Simulation summary

We ran r2SCAN+D3(BJ) on V3TaHf2C4 [C2, monoclinic] and found that its N(E) within ~0.4 eV of EF is 0.350 states/eV per atom and its mixing enthalpy with respect to Immm HfV2C2 and Immm HfTa2C2 is 21.46 meV atom⁻¹. When Ir2LaB2N [Fmmm, orthorhombic] is calculated with DFT (PBEsol), the N(E) within ~0.4 eV of EF is 0.203 states/eV per atom. We ran r2SCAN+rVV10 on Ba3SrCu2O4Se2 [I4mm] and found that its N(E) within ~0.4 eV of EF is 0.340 states/eV per atom and its mixing enthalpy with respect to P4/mmm Ba2CuO2Se and P4/mmm Sr2CuO2Se is 5.825 meV atom⁻¹. When V2Se [P4/nmm, tetragonal] is calculated with r2SCAN+rVV10, the N(E) within ~0.4 eV of EF is 0.760 states/eV per atom.